DFT results

When a Ga atom (bonded to 4 O at 1.82 to 1.89 Å) (the higher in coupling of 2 such) in InGaZnO₄ (amorphous, low density, 4.75 g/cm³) (undefected host, quenched structure no. 5) is calculated with r2SCAN meta-GGA (remark: such values missed their lab check; a learned potential made the glass), the quadrupole interaction constant C_Q of the ⁷¹Ga nucleus is 22.8 MHz and the quadrupolar asymmetry parameter η_Q is 0.66.